Computed values

When the etch step (*Si)2(*SiCl)SiCl + Cl(g) → (*Si)2SiCl2 + *SiCl• (Cl• breaking the Si-Si dimer bond; biaxially strained by -2%) on Si(100) 2×1 with both atoms of every dimer bearing one Cl (1.14 nm² supercell) is calculated with RPBE//r2SCAN+rVV10 (remark: r2SCAN+rVV10 missed its lab check on barriers; a barrierless path may exist; semilocal DFT tends to lower or remove radicals' barriers; the saddle may be that of another motion), the E$_a$,rev (from an intermediate) is 0.82 eV.